the reaction CH3CH(CH3)OH* → CH3CH(CH2)OH* + H* on Ru(0001)
functional: harmonic transition-state theory on r2SCAN+rVV10//rev-vdW-DF2
remark: the same calculation in rev-vdW-DF2 missed its lab check on barriers
log₁₀ of the forward rate constant kf (s⁻¹) at 200 °C: 7.5
log₁₀ of the forward rate constant kf (s⁻¹) at 300 °C: 8.3
log₁₀ of the forward rate constant kf (s⁻¹) at 400 °C: 8.9
log10 kb (s⁻¹ per site, unit coverages) at 300 °C: 5.1
log10 of the reactive uptake coefficient per gas-surface collision at T = 300 °C: 0.0

the reaction C2H6* → 2 CH3* on Co/Si-terminated CoSi2(110)
functional: harmonic transition-state theory on rev-vdW-DF2
remark: this method missed its lab check on barriers
log₁₀ of the forward rate constant kf (s⁻¹) at 200 °C: -14.1
log₁₀ of the forward rate constant kf (s⁻¹) at 300 °C: -9.7
log₁₀ of the forward rate constant kf (s⁻¹) at 400 °C: -6.6
log10 kb (s⁻¹ per site, unit coverages) at 300 °C: -9.8
log10 of the reactive uptake coefficient per gas-surface collision at T = 300 °C: -21.7

c-[C(CHCH)CHCHCHCH]* + O* → c-[C(CHC)CHCHCHCH]* + OH* on Ni(111)
functional: harmonic transition-state theory on optB88-vdW//rev-vdW-DF2
remark: the same calculation in rev-vdW-DF2 missed its lab check on barriers
log₁₀(k1/s⁻¹), forward step, per site with θ = 1 for each adsorbed reactant, T = 200 °C: 0.4
log₁₀(k1/s⁻¹), forward step, per site with θ = 1 for each adsorbed reactant, T = 300 °C: 2.7
log₁₀(k1/s⁻¹), forward step, per site with θ = 1 for each adsorbed reactant, T = 400 °C: 4.3
log10 kb (s⁻¹ per site, unit coverages) at 300 °C: 4.1

dissociation of adsorbed CH₃NCH₂ into adsorbed CH₃NCH and H on the Co/Si-terminated CoSi(100) surface
functional: harmonic transition-state theory on rev-vdW-DF2
remark: this method missed its lab check on barriers
log₁₀ of the forward rate constant kf (s⁻¹) at 200 °C: 8.3
log₁₀ of the forward rate constant kf (s⁻¹) at 300 °C: 9.3
log₁₀ of the forward rate constant kf (s⁻¹) at 400 °C: 10.0
log10 kb (s⁻¹ per site, unit coverages) at 300 °C: 10.4
log10 of the reactive uptake coefficient per gas-surface collision at T = 300 °C: 0.0

the reaction SiH2Cl* → SiHCl* + H* on Si-terminated IrSi(011) (axes b < a < c)
functional: harmonic transition-state theory on optB88-vdW//rev-vdW-DF2
remark: the same calculation in rev-vdW-DF2 missed its lab check on barriers
log₁₀ of the forward rate constant kf (s⁻¹) at 200 °C: 11.1
log₁₀ of the forward rate constant kf (s⁻¹) at 300 °C: 11.5
log₁₀ of the forward rate constant kf (s⁻¹) at 400 °C: 11.8
log10 kb (s⁻¹ per site, unit coverages) at 300 °C: 9.2

N(CH₃)₂* + NH₃* → HN(CH₃)₂* + NH₂* on Mo(110)
functional: harmonic transition-state theory on rev-vdW-DF2
remark: this method missed its lab check on barriers
log₁₀(k1/s⁻¹), forward step, per site with θ = 1 for each adsorbed reactant, T = 200 °C: 5.0
log₁₀(k1/s⁻¹), forward step, per site with θ = 1 for each adsorbed reactant, T = 300 °C: 6.3
log₁₀(k1/s⁻¹), forward step, per site with θ = 1 for each adsorbed reactant, T = 400 °C: 7.2
log10 kb (s⁻¹ per site, unit coverages) at 300 °C: 6.5

cyclo[C(CH₃)(SiCl₃)CHCHCHCH]* → MeCp* + SiCl₃* on Si-terminated PtSi(011) (b < a < c)
functional: harmonic transition-state theory on RPBE//rev-vdW-DF2
remark: further bonds break past the saddle
log₁₀ of the forward rate constant kf (s⁻¹) at 200 °C: -5.1
log₁₀ of the forward rate constant kf (s⁻¹) at 300 °C: -1.7
log₁₀ of the forward rate constant kf (s⁻¹) at 400 °C: 0.7
log10 kb (s⁻¹ per site, unit coverages) at 300 °C: -9.8
log10 of the reactive uptake coefficient per gas-surface collision at T = 300 °C: -18.3

surface reaction H₂O* + Cl* → HCl* + OH* on the Si-terminated NiSi₂(111) surface
functional: harmonic transition-state theory on r2SCAN+rVV10//rev-vdW-DF2
remark: the same calculation in rev-vdW-DF2 missed its lab check on barriers; a lower minimum lies just before the saddle
log₁₀(k1/s⁻¹), forward step, per site with θ = 1 for each adsorbed reactant, T = 200 °C: 10.6
log₁₀(k1/s⁻¹), forward step, per site with θ = 1 for each adsorbed reactant, T = 300 °C: 10.8
log₁₀(k1/s⁻¹), forward step, per site with θ = 1 for each adsorbed reactant, T = 400 °C: 10.9

dissociation of adsorbed CH₃NH into adsorbed CH₃N and H on the Ni/Si-terminated NiSi(111) surface
functional: harmonic transition-state theory on rev-vdW-DF2
remark: this method missed its lab check on barriers
log₁₀ of the forward rate constant kf (s⁻¹) at 200 °C: 5.8
log₁₀ of the forward rate constant kf (s⁻¹) at 300 °C: 6.8
log₁₀ of the forward rate constant kf (s⁻¹) at 400 °C: 7.6
log10 kb (s⁻¹ per site, unit coverages) at 300 °C: 4.3

surface reaction iPr-amd(ads) + N₂H₄(ads) → HiPr-amd(ads) + NH₂NH(ads) on Cu(111), HiPr-amd: N,N'-diisopropylacetamidine, iPr-amd: N,N'-diisopropylacetamidinate
functional: harmonic transition-state theory on RPBE//rev-vdW-DF2
log₁₀(k1/s⁻¹), forward step, per site with θ = 1 for each adsorbed reactant, T = 200 °C: 2.5
log₁₀(k1/s⁻¹), forward step, per site with θ = 1 for each adsorbed reactant, T = 300 °C: 4.0
log₁₀(k1/s⁻¹), forward step, per site with θ = 1 for each adsorbed reactant, T = 400 °C: 5.0
log10 kb (s⁻¹ per site, unit coverages) at 300 °C: 4.0

the reaction SiC* → C* + Si* on Al/Sc-terminated Al3Sc(111)
functional: harmonic transition-state theory on r2SCAN+rVV10//rev-vdW-DF2
remark: the same calculation in rev-vdW-DF2 missed its lab check on barriers
log₁₀ of the forward rate constant kf (s⁻¹) at 200 °C: 7.8
log₁₀ of the forward rate constant kf (s⁻¹) at 300 °C: 8.6
log₁₀ of the forward rate constant kf (s⁻¹) at 400 °C: 9.2

SiH₃CH₃* → CH₃* + SiH₃* on Si-terminated tetragonal WSi₂(112)
functional: harmonic transition-state theory on optB88-vdW//rev-vdW-DF2
remark: the same calculation in rev-vdW-DF2 missed its lab check on barriers
log₁₀ of the forward rate constant kf (s⁻¹) at 200 °C: -2.7
log₁₀ of the forward rate constant kf (s⁻¹) at 300 °C: -0.3
log₁₀ of the forward rate constant kf (s⁻¹) at 400 °C: 1.4
log10 kb (s⁻¹ per site, unit coverages) at 300 °C: -9.9
log10 of the reactive uptake coefficient per gas-surface collision at T = 300 °C: -11.9

reaction Rh(acac)(cod)* → Rh(CH3C(O)CHC(CH2)O)(cod)* + H* on Rh(111) precovered with 0.6 acac per nm², 1.57 nm² cell, acac: acetylacetonate, cod: 1,5-cyclooctadiene
functional: harmonic transition-state theory on optB88-vdW//rev-vdW-DF2
remark: the same calculation in rev-vdW-DF2 missed its lab check on clean surfaces' barriers; may be too fast, as any rise to the separated fragments isn't counted
log₁₀ of the forward rate constant kf (s⁻¹) at 200 °C: 8.4
log₁₀ of the forward rate constant kf (s⁻¹) at 300 °C: 9.1
log₁₀ of the forward rate constant kf (s⁻¹) at 400 °C: 9.7

the reaction HI* → H* + I* on Al-terminated γ-TiAl(110)
functional: harmonic transition-state theory on r2SCAN+rVV10//rev-vdW-DF2
remark: the same calculation in rev-vdW-DF2 missed its lab check on barriers; the path may rise further; only an estimate, as no saddle converged; the slab's lower magnetic state isn't used
log₁₀ of the forward rate constant kf (s⁻¹) at 200 °C: 12.8
log₁₀ of the forward rate constant kf (s⁻¹) at 300 °C: 12.9
log₁₀ of the forward rate constant kf (s⁻¹) at 400 °C: 13.0
log10 kb (s⁻¹ per site, unit coverages) at 300 °C: -2.4
log10 of the reactive uptake coefficient per gas-surface collision at T = 300 °C: -0.1

dissociation of adsorbed NH₂NH into adsorbed NHNH and H on the N/Ti-terminated TiN(100) surface
functional: harmonic transition-state theory on RPBE//rev-vdW-DF2
log₁₀ of the forward rate constant kf (s⁻¹) at 200 °C: 1.5
log₁₀ of the forward rate constant kf (s⁻¹) at 300 °C: 3.4
log₁₀ of the forward rate constant kf (s⁻¹) at 400 °C: 4.7
log10 kb (s⁻¹ per site, unit coverages) at 300 °C: 6.7

Mo(NH₃)(CO)₂* dissociation to Mo(NH₂)(CO)₂* and H* on the Mo/N termination of β-Mo₂N(001)
functional: harmonic transition-state theory on RPBE//rev-vdW-DF2
remark: the surface itself rearranges
log₁₀ of the forward rate constant kf (s⁻¹) at 200 °C: 0.4
log₁₀ of the forward rate constant kf (s⁻¹) at 300 °C: 2.3
log₁₀ of the forward rate constant kf (s⁻¹) at 400 °C: 3.6
log10 kb (s⁻¹ per site, unit coverages) at 300 °C: -3.6

the reaction AlH(N(CH3)2)2* → Al(N(CH3)2)2* + H* on Al/Ni-terminated NiAl(110)
functional: harmonic transition-state theory on r2SCAN+rVV10//rev-vdW-DF2
remark: the same calculation in rev-vdW-DF2 missed its lab check on barriers
log₁₀ of the forward rate constant kf (s⁻¹) at 200 °C: 12.8
log₁₀ of the forward rate constant kf (s⁻¹) at 300 °C: 13.1
log₁₀ of the forward rate constant kf (s⁻¹) at 400 °C: 13.1
log10 kb (s⁻¹ per site, unit coverages) at 300 °C: 12.2
log10 of the reactive uptake coefficient per gas-surface collision at T = 300 °C: 0.0

the reaction SiH2Cl2* → SiHCl2* + H* on Si/Ti-terminated C54-TiSi2(131) (axes a < b < c)
functional: harmonic transition-state theory on rev-vdW-DF2
remark: this method missed its lab check on barriers; it probably has a faster way to split
log₁₀ of the forward rate constant kf (s⁻¹) at 200 °C: 12.5
log₁₀ of the forward rate constant kf (s⁻¹) at 300 °C: 12.4
log₁₀ of the forward rate constant kf (s⁻¹) at 400 °C: 12.4
log10 kb (s⁻¹ per site, unit coverages) at 300 °C: 7.9
log10 of the reactive uptake coefficient per gas-surface collision at T = 300 °C: 0.0

reaction Ir(cyclo[CCH2CH2CHCHCH2CH2CH])(Cp)* → Ir(Cp)* + cyclo[CCH2CH2CHCHCH2CH2CH]* on Ir(111)
functional: harmonic transition-state theory on RPBE//rev-vdW-DF2
remark: no saddle was found on the path
log₁₀ of the forward rate constant kf (s⁻¹) at 200 °C: 1.5
log₁₀ of the forward rate constant kf (s⁻¹) at 300 °C: 3.8
log₁₀ of the forward rate constant kf (s⁻¹) at 400 °C: 5.5
log10 kb (s⁻¹ per site, unit coverages) at 300 °C: 0.0

MoBr_ads → Mo_ads + Br_ads on tetragonal-phase MoSi₂(112), Si-terminated
functional: harmonic transition-state theory on RPBE//rev-vdW-DF2
log₁₀ of the forward rate constant kf (s⁻¹) at 200 °C: 2.1
log₁₀ of the forward rate constant kf (s⁻¹) at 300 °C: 3.9
log₁₀ of the forward rate constant kf (s⁻¹) at 400 °C: 5.2
log10 kb (s⁻¹ per site, unit coverages) at 300 °C: 9.8

the reaction CH3C(CH)CH2* → CH3C(CH)CH* + H* on W(110)
functional: harmonic transition-state theory on RPBE//rev-vdW-DF2
log₁₀ of the forward rate constant kf (s⁻¹) at 200 °C: 10.9
log₁₀ of the forward rate constant kf (s⁻¹) at 300 °C: 11.4
log₁₀ of the forward rate constant kf (s⁻¹) at 400 °C: 11.8
log10 kb (s⁻¹ per site, unit coverages) at 300 °C: 5.6

dissociation of adsorbed SiF₃I into adsorbed SiF₂I and an adsorbed F atom on Si-terminated MnP-type RhSi(011) (axes b < a < c)
functional: harmonic transition-state theory on optB88-vdW//rev-vdW-DF2
remark: the same calculation in rev-vdW-DF2 missed its lab check on barriers; further bonds break past the saddle
log₁₀ of the forward rate constant kf (s⁻¹) at 200 °C: 5.1
log₁₀ of the forward rate constant kf (s⁻¹) at 300 °C: 6.3
log₁₀ of the forward rate constant kf (s⁻¹) at 400 °C: 7.2
log10 kb (s⁻¹ per site, unit coverages) at 300 °C: -4.4
log10 of the reactive uptake coefficient per gas-surface collision at T = 300 °C: -5.6

CH₃CH(O)CH₂N(CH₂)CH₂(ads) → CH₃CH(O)CH₂NCH₂(ads) + CH₂(ads) on δ-Ni₂Si(100) with Ni termination, axes b < a < c
functional: harmonic transition-state theory on RPBE//rev-vdW-DF2
log₁₀ of the forward rate constant kf (s⁻¹) at 200 °C: -0.3
log₁₀ of the forward rate constant kf (s⁻¹) at 300 °C: 2.1
log₁₀ of the forward rate constant kf (s⁻¹) at 400 °C: 3.8
log10 kb (s⁻¹ per site, unit coverages) at 300 °C: 0.6

formation of AlI* and acac* from Al(acac)I* on the Al/Co-terminated (110) face of CoAl, acac: acetylacetonate
functional: harmonic transition-state theory on rev-vdW-DF2
remark: this method missed its lab check on barriers; a pose with a barely broken bond is lower; the saddle has no imaginary mode on a rigid slab; DFT didn't follow the whole path
log₁₀ of the forward rate constant kf (s⁻¹) at 200 °C: 1.9
log₁₀ of the forward rate constant kf (s⁻¹) at 300 °C: 3.5
log₁₀ of the forward rate constant kf (s⁻¹) at 400 °C: 4.6